Calculated properties

r²SCAN predicts that an O atom (bonded to 1 In, 1 Ga and 1 Zn; 2.84 Å from the defect) at an O vacancy holding one H (charge -1; as H on metal; the missing O was bonded to 2 In, 1 Ga and 1 Zn; nearest metals Ga at 2.1 Å, In at 2.2 Å, Zn at 2.2 Å, In at 2.4 Å and Zn at 3.2 Å) in non-crystalline In–Ga–Zn oxide with [In]:[Ga]:[Zn] = 1:3:2 (remark: such values missed their lab check; a learned potential made the glass; it may ionize in a larger cell; metals trap two of the electrons, and in HSE06 such forms are almost never as stable as charge +1) has a C_Q(¹⁷O) of 3.35 MHz and an asymmetry parameter of the nuclear quadrupole interaction of 0.74.

r²SCAN gives an O atom (bonded to 2 In, 1 Ga and 1 Zn; 3.15 Å from the defect) at interstitial H (charge -1; as H on metal; nearest metals In at 1.8 Å, In at 1.9 Å, Zn at 3.0 Å, In at 3.2 Å and Ga at 3.2 Å) in amorphous In-Ga-Zn oxide (In:Ga:Zn = 3:2:1) (remark: such values missed their lab check; a learned potential made the glass; usually not the lowest form at this charge; includes a lasting rearrangement of the glass) a C_Q(¹⁷O) of -2.15 MHz and an asymmetry parameter of the nuclear quadrupole interaction of 0.87.

LAK on r2SCAN geometries gives an O atom (bonded to 1 In and 2 Zn; to 2 In and 2 Zn without the defect; 3.78 Å from the defect) at an O vacancy holding two H (charge +2; as one H on metal and a hydroxyl; the missing O was bonded to 3 In and 1 Zn; nearest metals Zn at 1.9 Å, In at 2.1 Å, In at 2.2 Å, Ga at 3.7 Å and In at 3.8 Å) in non-crystalline In–Ga–Zn oxide with [In]:[Ga]:[Zn] = 2:1:2 (remark: such values missed their lab check; a learned potential made the glass; the sign means little, as η is near 1) a C_Q(¹⁷O) of -3.27 MHz.

r²SCAN gives an O atom (bonded to 1 In and 2 Ga; 2.82 Å from the defect) at an O vacancy (charge +2; the missing O was bonded to 2 In and 2 Ga; nearest metals Ga at 2.1 Å, In at 2.3 Å, Ga at 2.4 Å, In at 2.7 Å and Ga at 3.3 Å) in non-crystalline In–Ga–Zn oxide with [In]:[Ga]:[Zn] = 2:3:1 (remark: such values missed their lab check; a learned potential made the glass) a C_Q(¹⁷O) of -5.00 MHz and an asymmetry parameter of the nuclear quadrupole interaction of 0.83.